Calculated properties

At the DFT-PBEsol level, Dy₂MgGe₂ in P4/mbm shows an electrical resistivity of a square nanowire 8 nm wide at room temperature of 49.2 μΩ·cm.

At the DFT-PBEsol level, HfN in P63/mmc shows an electrical resistivity of a square nanowire 8 nm wide at room temperature of 22.8 μΩ·cm.

According to DFT-PBEsol, MgIr2Sn2 in Pmmn has an electrical resistivity of a square nanowire 8 nm wide at room temperature of 30.0 μΩ·cm.

At the DFT-PBEsol level, MgCoB₄ in Cmmm shows an electrical resistivity of a square nanowire 8 nm wide at room temperature of 24.8 μΩ·cm.

According to DFT-PBEsol, Y₂GaAl₅ in Amm2 has an electrical resistivity of a square nanowire 8 nm wide at room temperature of 18.9 μΩ·cm.

According to DFT-PBEsol, B2 YRh in Pm-3m has an electrical resistivity of a square nanowire 8 nm wide at room temperature of 20.5 μΩ·cm.

At the DFT-PBEsol level, K₇LiTe in P-6m2 shows an electrical resistivity of a square nanowire 8 nm wide at room temperature of 24.8 μΩ·cm.

At the DFT-PBEsol level, Y₃SiSe₂ in Immm shows an electrical resistivity of a square nanowire 8 nm wide at room temperature of 29.7 μΩ·cm.

According to DFT-PBEsol, VOs₃B₈ in P6₃/mmc has an electrical resistivity of a square nanowire 8 nm wide at room temperature of 9.8 μΩ·cm.

At the DFT-PBEsol level, CrB-type ScSi in Cmcm shows an electrical resistivity of a square nanowire 8 nm wide at room temperature of 13.2 μΩ·cm.

According to DFT-PBEsol, Pd₂AuCd in P4/mmm has an electrical resistivity of a square nanowire 8 nm wide at room temperature of 16.8 μΩ·cm.

According to DFT-PBEsol, LiCuSb in F-43m has an electrical resistivity of a square nanowire 8 nm wide at room temperature of 18.9 μΩ·cm.

At the DFT-PBEsol level, Zr₄MoGe₃ in P-31m shows an electrical resistivity of a square nanowire 8 nm wide at room temperature of 77.1 μΩ·cm.

According to DFT-PBEsol, SiB4As3 in I-42m has an electrical resistivity of a square nanowire 8 nm wide at room temperature of 29.9 μΩ·cm.

According to DFT-PBEsol, cubic Zr₂C has an electrical resistivity of a square nanowire 8 nm wide at room temperature of 32.0 μΩ·cm.

According to DFT-PBEsol, ScTi2B6 in P6/mmm has an electrical resistivity of a square nanowire 8 nm wide at room temperature of 19.5 μΩ·cm.